Computed values

At the r2SCAN level, Sr2CdO3 (space group I4/mmm, tetragonal) (remark: doubtful) shows a directionally averaged hole effective mass (harmonic mean) of 1.332 m_e.